Compound & Space group & Case & Theory & Volume per atom [Å^3/atom] \\
\hline
MnSb2 (manganese diantimonide) & I4/mcm, #140 & - & DFT-LDA & 19.9 \\
In2Al2P3Sb & R3m, #160 & (11-20) in-plane biaxial strain of +2% & HSE & 25.8 \\